Calculated properties

3R-niobium(IV) sulfide
functional: PBEsol+DMFT
largest lasting moment of a d shell in the paramagnet: 0.256 μB
largest instantaneous moment of a d shell: 1.688 μB
mass enhancement of the quasiparticles: 1.191